Calculated properties

When NiPd2Au [R-3m] is calculated with r2SCAN, the mean atomic volume is 14.8 Å3/atom. When K$_2$AuPuO$_6$ [I4/mmm] is calculated with r2SCAN, the conduction-band effective mass is 4.30 m_e.